Computed values

- rhombohedral Tl3Rh3NpS8 (R-3m, No. 166), neptunium-237 Mössbauer spectra: DFT (r2SCAN) isomer shift against NpAl2 (Np) -9 mm/s
- K2PaNpSe4 (P2/m), 237Np Mössbauer spectrum: r2SCAN+rVV10 isomer shift against NpAl2 (Np) 22 mm/s
- cubic Rb2UNpSe6 (Fm-3m, No. 225), neptunium-237 Mössbauer spectra: r2SCAN+rVV10 isomer shift against NpAl2 (Np) -2 mm/s, quadrupole coupling (Np) 0.00 mm/s
- LiIn2NpBr6 (P21/c), 237Np Mössbauer spectrum: DFT (r2SCAN) isomer shift against NpAl2 (Np) 29 mm/s